## H-covered Si(100)-(2×1) at 1 ML (one H per dimer atom), reaction Si-H* + MoO2Cl2 → Si-MoO2Cl* + HCl (ligand exchange on a hydrogen-ended surface), lateral cell area of 1.18 nm²
transition-state theory on rev-vdW-DF2//r2SCAN+rVV10 results
remark: not checked against measurements
log10 of the rate constant of crossing the barrier in s⁻¹ (from the adsorbed state, 300 °C): 2.4
log10 of the rate constant of crossing the barrier in s⁻¹ (from the adsorbed state, 400 °C): 4.0

## α-cristobalite SiO2(101) with 4.9 single silanols per nm², reaction O-TaCl4* + NH3 → O-TaCl3(NH2)* + HCl (co-reactant's ligand exchange; following O-H* + TaCl5 → O-TaCl4* + HCl; the grafted Ta is bonded to one O and one OH of the surface), 1.63 nm² cell
transition-state theory on HSE06-D3(BJ)//r2SCAN+rVV10 results
remark: r2SCAN+rVV10 missed its lab check on barriers; the products lie above the transition state
log10 of the rate constant of crossing the barrier in s⁻¹ (from the adsorbed state, 100 °C): -6.6
log10 of the rate constant of crossing the barrier in s⁻¹ (from the adsorbed state, 200 °C): -2.6
log10 of the rate constant of crossing the barrier in s⁻¹ (from the adsorbed state, 300 °C): -0.1
log10 of the rate constant of crossing the barrier in s⁻¹ (from the adsorbed state, 400 °C): 1.8

## H-terminated Si(001)-(2×1) stepped surface whose SB step edges are rebonded, reaction H* + H* → H2(g) (recombinative desorption) at the two atoms of the upper terrace's last dimer (Ge-H and Ge-H), lateral cell area of 4.73 nm²
transition-state theory on HSE06-D3(BJ)//r2SCAN+rVV10 with a ωB97M-V cluster correction results
remark: r2SCAN+rVV10 missed its lab check on barriers
log10 of the rate constant of crossing the barrier in s⁻¹ (400 °C): -3.9
log10 of the rate constant of crossing the barrier in s⁻¹ (600 °C): 0.2
log10 of the rate constant of crossing the barrier in s⁻¹ (800 °C): 2.7
log10 of the rate constant of crossing the barrier in s⁻¹ (1000 °C): 4.5